Computed values

crystal	symmetry	case	method	result
BaSnF4	P4/nmm	sheet, 2 layers	PET-MAD-S 1.6+D3(BJ) (machine-learned potential)	cleaving energy 0.31 J m⁻²
Ga3Al2P4As	R3m	(11-20) surface, 7.9 Å film	r²SCAN+D3(BJ)-ATM	calculated energy gap 1.57 eV